Calculated properties

vacancy-ordered double perovskite Rb2SnBr6 (space group Fm-3m) (at 3 GPa) was studied in LDA, where its calculated electronic band gap equals 0.43 eV.
Within LDA, VW3S7Se (space group P3m1) (remark: doubtful: it includes the strain energy of another functional's geometry) is found to have a formation enthalpy of -1.04 eV per atom.